{"compound": "cubic Y2O3", "space_group": "Ia-3", "system": "Si on Y's site next to interstitial O, charge +1, on the Y site with 6 O at 2.25 to 2.33 Å, atom: O with 1 O at 1.47 Å, 1 Si at 1.75 Å and 2 Y at 2.62 to 2.82 Å, part of the defect", "method": "r2SCAN ΔSCF", "remark": "such values missed their lab check", "O 1s core-level shift relative to the perfect crystal [eV]": 3.83, "O 1s BE shift due to initial-state effects, relative to the perfect lattice [eV]": 3.51, "ΔE_B(O 1s) due to final-state effects (vs. the pristine host) [eV]": 0.32}